Simulation summary

- zinc-blende GaAs [F-43m], Ir on Ga's site, charge +1, spin 1/2, about C3v symmetry, nucleus: Ir with 4 As at 2.38 to 2.40 Å, part of the defect and with the most spin: hybrid DFT (HSE06) (remark: transition-metal guests' couplings missed their lab check; sensitive to the k-mesh; much of the isotropic part may be the PAW potential's error; the PAW potential made test molecules' isotropic parts too large; the orbital term is left out, and may be large; the isotropic part lacks core polarization; in a test radical the isotropic part was over 25% off the all-electron value) smallest-magnitude principal component of the Ir-193 HFC tensor 12.3 MHz, ¹⁹³Ir A-tensor principal component (middle by magnitude) -56.9 MHz, principal ¹⁹³Ir hyperfine coupling constant (largest in magnitude) -56.9 MHz